Computed values

GaAlO2 in R-3m
functional: r2SCAN
net spin moment: 0.00 μB per atom